Crystal  Symmetry  System  Theory  Remark  ΔE relative to the P2/m configuration [meV atom⁻¹]
Pb4SSe2Te  Imma, no. 74  Imma site ordering, fraction of unlike pairs = 62%  WC  doubtful: it includes the strain energy of another functional's geometry  15.43
ZrSnPt2Se8  Pm, no. 6  -  PBE0  doubtful: it includes the strain energy of another functional's geometry  -25.60